Computed values

HSEsol predicts that a sheet of CrBr2Cl (remark: doubtful: it includes the strain energy of another functional's geometry) has a mixing enthalpy ΔH_mix with respect to CrBr3 and CrCl3 in the same 2D structure of 3.618 meV atom⁻¹.